the dissociation of adsorbed Ti(C₂H₅)F₃ into adsorbed TiF₃ and C₂H₅ on the Al-terminated Al₃Ti(110) surface was studied in RPBE//rev-vdW-DF2, where its intrinsic activation energy of the surface step, from the adsorbed reactant equals 0.86 eV.
an isolated Pt⁰–Au⁰ atom pair (pair potential normalized to the Coulomb repulsion of the bare nuclei, lowest electronic state obtained) was studied in scalar-relativistic r2SCAN (remark: not checked against measurements), where its Coulomb screening factor for atoms 0.45 Å apart equals 0.0409, its Coulomb screening factor for atoms 0.5 Å apart equals 0.0315, its Coulomb screening factor for atoms 0.6 Å apart equals 0.0195, its Coulomb screening factor for atoms 0.7 Å apart equals 0.0127, its Coulomb screening factor for atoms 0.8 Å apart equals 0.00843 and its Coulomb screening factor for atoms 0.9 Å apart equals 0.00568.
Within LAK on r2SCAN geometries, an In atom (bonded to 5 O; 3.77 Å from the defect) at an O vacancy holding two H (charge +2; as one H on metal and a hydroxyl; the missing O was bonded to 1 In and 2 Ga; nearest metals In at 1.8 Å, Ga at 1.8 Å, Ga at 2.7 Å, Ga at 2.9 Å and Ga at 3.5 Å) in non-crystalline In-Ga oxide of metal composition In:Ga = 3:1 (remark: such values missed their lab check, which had only other elements; a learned potential made the glass) is found to have a ¹¹⁵In quadrupolar coupling constant C_Q of 240 MHz.
Within r2SCAN+rVV10, the band of the O-H stretch of OH bonded to Si (3 modes per cell) at the reacting site before the step O-H* + HfBr4 → O-HfBr3* + HBr on hydroxylated α-cristobalite SiO₂(101) (single silanols, 4.9 OH/nm²) (cell area 1.6 nm²) is found to have a bond length averaged over the stretching bonds of 0.964 angstrom and a Cartesian interatomic force constant along the bond of 48.9 eV/Å².
the Si–Si bond-breaking reaction of H₂F₃⁻ with SiH₃-SiH₃, a cluster model for silicon, in water (explicit solvation by 3 further H2O, 1 mol dm⁻³ etchant, by an associative mechanism) was studied in LC-ωPBE-D3(BJ)/SMD//B3LYP-D4 (remark: this method missed its lab check; the change with temperature is unreliable), where its base-10 logarithm of the per-bond Eyring rate in s⁻¹ at 80 °C and an etchant concentration of 1 mol L⁻¹ equals -4.3.
Within rev-vdW-DF2, the reaction Ta(CH₃)F₄* + H* → TaF₄* + CH₄* on Al-terminated Al₃Ta(110) (remark: this method puts whole depositions too far uphill) is found to have a ΔE_rxn (species adsorbed separately) of -0.66 eV.
Within LDA, Mg-doped polar orthorhombic (Pca2_1) Hf₀.₅Zr₀.₅O₂ with Mg on 3.12% of cation sites, compensating vacancies on 1.56% and uncompensated vacancies on 3.12% of the O sites (stress-free, one Zr₁₆Hf₁₅MgO₆₁ SQS, monodomain, 1 = long axis, 3 = polarization direction with fluorite as the nonpolar reference) (remark: not checked against measurements) is found to have a d33 piezoelectric coefficient of -3.6 pm/V, a d31 piezoelectric coefficient of 0.5 pm/V, a d32 piezoelectric coefficient of -2.0 pm/V, a d15 piezoelectric coefficient of 0.5 pm/V, a d24 piezoelectric coefficient of 12.0 pm/V and an effective piezoelectric coefficient d33,f of a clamped film along c of -4.17 pm/V.
the gas-phase dissociation HfEt(NMe2)2⁺ (rearranged) → HfEt(NMe2)⁺ (rearranged) + NMe2 was studied in ωB97M-V//ωB97X-D3(BJ) (remark: not checked against measurements), where its fragmentation energy at 0 K equals 4.42 eV.
Within ωB97M-V//ωB97X-D3(BJ), the gas-phase dissociation SiCl(NCO)⁻ → SiCl⁻ + NCO (remark: not checked against measurements) is found to have a fragmentation energy at 0 K of 4.77 eV.
Within LAK on r2SCAN geometries, a Zn atom (bonded to 4 O; 2.67 Å from the defect) at an O vacancy holding one H (charge -1; as H on metal; the missing O was bonded to 1 In, 1 Ga and 2 Zn; nearest metals Ga at 1.9 Å, In at 2.2 Å, Zn at 2.2 Å, Zn at 2.7 Å and Zn at 3.6 Å) in a-InGaZnO₄ model prepared by cooling at 270 K/ps (remark: such values missed their lab check; a learned potential made the glass; it may ionize in a larger cell; metals trap two of the electrons, and in HSE06 such forms are almost never as stable as charge +1) is found to have a C_Q (e²qQ/h) of ⁶⁷Zn of -32.7 MHz.
gaseous Mg(NH2)(OtBu) (name: amido(tert-butoxo)magnesium) was studied in r2SCAN-D4//ωB97X-D3(BJ) (remark: not checked against measurements), where its ionization energy without geometry relaxation equals 8.03 eV, its AIE (cation rearranges) equals 8.10 eV, its adiabatic electron affinity E_ea equals 0.46 eV and its anion VDE equals 1.20 eV.
amorphous indium gallium oxide (2:1 In:Ga) with one O replaced by N (on a threefold-coordinated O site with Ga (1.85, 1.87 Å) and In (2.30 Å) neighbors in the pristine host) was studied in HSE06 (remark: a learned potential made the glass; not checked against measurements, and a related check on crystals missed; the RPA puts such levels lower in energy; one site in one model; may include the glass's own relaxation), where its (+1/−1) level's depth below the conduction band minimum equals 0.48 eV.